{"formula": "(11-20)-oriented CoPtGe surface", "sg": "P3m1, #156", "case": "slab thickness = 4.0 Å", "xc": "r²SCAN", "total magnetic moment per atom [Bohr magnetons per atom]": 0.7}
{"formula": "L12 PdCo3", "xc": "v2-sregTM", "total magnetic moment per atom [Bohr magnetons per atom]": 1.4}
{"formula": "(0001)-oriented BiCo3La3 surface", "sg": "P6_3/m, #176", "case": "slab thickness = 8.5 Å", "xc": "PBEsol", "total magnetic moment per atom [Bohr magnetons per atom]": 0.0}
{"formula": "PrAu2In", "sg": "Fm-3m", "case": "(110) surface, 5.0 Å film", "xc": "r²SCAN", "total magnetic moment per atom [Bohr magnetons per atom]": 0.6}